1. TiMoS<sub>2</sub>TeSe in No. 156, superlattice period 2 + 2: r2SCAN+rVV10 formation energy per atom -0.96 eV/atom
2. CaAsH in No. 160: SCAN+rVV10 formation energy per atom -0.80 eV/atom
3. silicon ditelluride in No. 205: DFT (r2SCAN) formation energy per atom 0.26 eV/atom
4. RuSb (ruthenium antimonide) in No. 62: DFT-PBEsol formation energy per atom -0.11 eV/atom
5. SrSbO<sub>2</sub>Br in No. 11: DFT-PBEsol formation energy per atom -2.10 eV/atom
6. intermetallic Pt<sub>2</sub>In<sub>3</sub> in No. 164: RPA@r2SCAN formation energy per atom -0.57 eV/atom
7. intermetallic Fe<sub>3</sub>Co<sub>3</sub>Ni<sub>2</sub> in No. 13, superlattice period 2 + 2: DFT-PBEsol formation energy per atom 0.02 eV/atom
8. intermetallic AgLaPd<sub>2</sub>Al<sub>2</sub> in No. 164: DFT-PBEsol formation energy per atom -0.67 eV/atom
9. intermetallic Ti<sub>2</sub>AgAu in No. 25, superlattice period 3 + 3: MACE-MPA-0 (machine-learned potential) formation energy per atom -0.14 eV/atom
10. CaNi2GeSi in P4/nmm: DFT (r2SCAN) formation energy per atom -0.57 eV/atom
11. rocksalt tin(II) telluride in No. 225: SCAN (remark: doubtful: it includes the strain energy of another functional's geometry) formation energy per atom -0.20 eV/atom [measured: formation enthalpy = -15.04 kcal/mol]
12. intermetallic NbIr<sub>3</sub> in No. 194: DFT-PBEsol formation energy per atom -0.63 eV/atom
13. intermetallic SrAgIn<sub>2</sub>Sn in No. 107: DFT-PBEsol formation energy per atom -0.40 eV/atom
14. LaCo<sub>2</sub>BC in No. 107: hybrid DFT (HSE06) (remark: doubtful: it includes the strain energy of another functional's geometry) formation energy per atom -0.10 eV/atom
15. Zr4TeSSe6 in Pm: r2SCAN+D3(BJ) formation energy per atom -1.54 eV/atom
16. La<sub>2</sub>NiCuAs<sub>2</sub> (lanthanum nickel copper arsenide) in No. 187: DFT (r2SCAN) formation energy per atom -1.13 eV/atom
17. cadmium bromide, 2D slab: rev-vdW-DF2 formation energy per atom -1.03 eV/atom
18. VWBC in No. 31, superlattice period 1 + 1: DFT-PBEsol formation energy per atom -0.05 eV/atom
19. intermetallic MgFePd<sub>2</sub> in No. 47: PET-OMat-S (machine-learned potential) (remark: not the ground state) formation energy per atom -0.33 eV/atom
20. OsN2 in Pnnm: MS-B86bl formation energy per atom 0.80 eV/atom
21. YBiO<sub>3</sub> (yttrium bismuth oxide) in No. 164, superlattice period 2 + 2: SevenNet-0 (machine-learned potential) formation energy per atom -2.35 eV/atom
22. Sc<sub>2</sub>SnS (scandium tin sulfide) in No. 166: RPA@r2SCAN (remark: doubtful: it includes the strain energy of another functional's geometry) formation energy per atom -1.33 eV/atom
23. BeAl<sub>2</sub>Te<sub>4</sub> (beryllium aluminum telluride) in No. 82: DFT (r2SCAN) formation energy per atom -0.53 eV/atom
24. Ga2PAs in Cm: DFT (LDA) formation energy per atom -0.33 eV/atom
25. La<sub>2</sub>Rh<sub>2</sub>B<sub>2</sub>CN in No. 99, superlattice period 1 + 1: PET-OMAD-S (machine-learned potential) formation energy per atom -0.73 eV/atom
26. NaSbSe<sub>2</sub> in No. 166: DFT (r2SCAN) formation energy per atom -0.72 eV/atom
27. Nb<sub>6</sub>AlSb (niobium aluminum antimonide) in No. 200, superlattice period 1 + 1: OFR2 formation energy per atom -0.26 eV/atom
28. La<sub>2</sub>NiPtGe<sub>4</sub> (lanthanum nickel platinum germanide) in No. 12, superlattice period 2 + 2: DFT-PBEsol formation energy per atom -0.90 eV/atom
29. monoclinic wolframite scandium niobate: DFT (r2SCAN) formation energy per atom -3.41 eV/atom
30. HfTiFe<sub>3</sub>As<sub>2</sub> (hafnium titanium iron arsenide) in No. 160, superlattice period 1 + 1: MACE-MPA-0+D3(BJ) (machine-learned potential) formation energy per atom -0.56 eV/atom
31. intermetallic TaCoPtAl in No. 51: DFT-PBEsol formation energy per atom -0.45 eV/atom
32. BaSrO4 in P-1, 2 + 2 superlattice: AM05 formation energy per atom -2.00 eV/atom